rSCAN predicts that Nb4GaC2P (space group P-6m2) (at 4.5 gigapascals) has a calculated band gap of 0.0 eV.

GW (G₀W₀@PBEsol) predicts that SrTiO3 (space group P4mm) (on the lattice of BaTiO3) has a calculated band gap of 3.6 eV. Experimentally, unstrained SrTiO3 (perovskite) has a band gap of 3.2 eV (indirect, approximate).

rVV10 predicts that SnW3Se5Te3 (space group P3m1) (using the VW3Se5Te3 cell parameters) has a calculated band gap of 0.0 eV.

HSE12s predicts that Sn6GeC5 (space group P3m1) has a calculated band gap of 0.0 eV.

HSE06 gives La4BiSbSe2 (space group P2/m) a calculated band gap of 0.0 eV.

PBEsol predicts that BaCa5O6 (space group C2/m) ((001) plane strained biaxially by +1.5%) has a calculated band gap of 3.1 eV.

LC-ωPBE predicts that Te2I (space group C2/m) (+2.25% shear strain between [001] and [010]) has a calculated band gap of 5.3 eV. In experiments on unstrained Te2I (phase not stated), the band gap is 0.69 eV (single crystal, thermal gap from conductivity, electrical conductivity vs temperature).

LDA predicts that BaAl2ZrO6 (space group R32) (at 12 gigapascals) has a calculated band gap of 3.0 eV.

HSE06 predicts that Sn2SiSSe5 (space group P3m1) has a calculated band gap of 0.8 eV.

HSE12s gives AlSb2Se (space group P-1) a calculated band gap of 0.0 eV.

GLLB-SC predicts that chalcopyrite CdSiAs2 (space group I-42d) has a calculated band gap of 1.3 eV. In the lab, CdSiAs2 (I-42d) shows a band gap of 1.55 eV (chalcopyrite, at Γ).

revTPSS predicts that tetragonal CsAuBr3 perovskite (space group I4/mmm) has a calculated band gap of 0.6 eV. When CsAuBr3 (I4/mmm) is measured, the optical gap is 1.6 eV (distorted perovskite, optical reflectivity).

LAK gives rock-salt CdTe a calculated band gap of 0.0 eV. When CdTe (cubic, F-43m) is measured, the band gap is 1.45 eV.

r²SCAN gives NbWAl2Rh2 (space group Imm2) a calculated band gap of 0.0 eV.

vdW-DF2 gives AlO (space group Imm2) ((010) plane strained biaxially by -1%) a calculated band gap of 2.7 eV.

M05-2X predicts that SrCrF4 (space group I4/mcm) (in the ferromagnetic phase) has a calculated band gap of 7.8 eV.

HSE06 gives Sn2Se3 (space group R-3m) a calculated band gap of 0.0 eV.

HSE06 predicts that FrKMnF5 (space group Pmmm) has a calculated band gap of 4.2 eV.

r²SCAN0 predicts that C10H12N2 (space group Cc) (at 0.5 gigapascals) has a calculated band gap of 4.7 eV.

r²SCAN gives Ba2TaGeO6 (space group P4/mmm) (using the Ba2TaSnO6 cell parameters) a calculated band gap of 0.0 eV.

HSE06 predicts that Sr4Ca2SnGeSe8 (space group C2/m) has a calculated band gap of 2.3 eV.

WC gives ScAl6GaP8 (space group P3m1) a calculated band gap of 1.1 eV.

GW (G₀W₀@HSE06) gives C15H26O3S (space group P1) (at 1.5 GPa) a calculated band gap of 7.5 eV.

HSE12 gives NiPd2Co (space group I4/mmm) a calculated band gap of 0.0 eV.

LDA gives HfZrTi2O8 (space group Pm) a calculated band gap of 3.0 eV.

SCAN+rVV10 predicts that PtNi3 (space group I4/mmm) (spin-restricted) has a calculated band gap of 0.0 eV.

M05-2X gives Ba2HfSnS6 (space group Pmn21) a calculated band gap of 4.7 eV.

PBEsol+DMFT gives Ti2VS4Te2 (space group P3m1) (using the W2VS4Te2 cell parameters) a calculated band gap of 0.0 eV.

HSE06 predicts that NiPS3 (space group C2/m) has a calculated band gap of 2.8 eV. As measured, it has a band gap of 1.6 eV (monoclinic, approximate).

HSE06 predicts that AgCuHgSnSe4 (space group C2) has a calculated band gap of 0.3 eV.

mBJ predicts that CaAg2SnTe4 (space group I-42m) has a calculated band gap of 1.3 eV.

HSE06 predicts that Mg3ZnSTe3 (space group R3m) has a calculated band gap of 2.5 eV.